Calculated properties

Formula, Space group, Theory, Elastic shear modulus [GPa]
Mo2O7Sr, "P21/c, No. 14", r2SCAN, 16